Q: What does MS2 give for bcc sulfur(VI) fluoride (under 4 GPa)?
A: The calculated band gap is 7.70 eV.